{"formula": "AcAlF6", "sg": "R-3m", "xc": "G0W0@r2SCAN", "calculated difference between the direct and fundamental G0W0 band gaps without excitonic effects [eV]": 0.00}